Task: estimate the PBEsol on HSE06 bands + spin-orbit coupling result for SrSnS2 (R-3m).
Answer: orientation-averaged electron mobility at 300 K 69.06 cm²/Vs, mobility of electrons within the basal plane at T = 300 K 82.06 cm²/Vs and electron mobility (∥ c, 300 K) 43.06 cm²/Vs

Task: estimate the MACE-MPA-0 (machine-learned potential) result for GaNiHf$_{2}$ (P4/mmm).
Answer: E$_{f}$ -0.4 eV per atom

Q: What does r²SCAN+SOC give for AlHf$_{2}$Si$_{2}$ (Immm)?
A: The E$_{f}$ is -0.7 eV per atom.

Q: What does r²SCAN+rVV10 give for Co$_{2}$C (Pnnm)?
A: The density of states N(E) averaged over approximately E$_{F}$ ± 0.2 eV is 0.876 states/eV per atom.

Task: estimate the DFT (r2SCAN) result for BaNi2Ti2O7 (I4/mmm) (remark: not the ground state).
Answer: softest optical mode frequency at q = 0 (negative if unstable) -248.1 cm⁻¹

Q: What does hybrid DFT (HSE06) give for AsTe$_{2}$ (C2/m)?
A: The calculated energy band gap is 0.0 eV.

Task: estimate the WC result for B$_{4}$AlSb$_{3}$As$_{2}$ (Imm2) (+2.25% strain along [001], no Poisson relaxation).
Answer: density of states N(E) averaged over approximately E$_{F}$ ± 0.2 eV 0.074 states/eV per atom

Q: What does DFT (LDA) give for rhombohedral Ca₄As₂BrI (R3̄m)?
A: The E$_{f}$ is -1.8 eV per atom.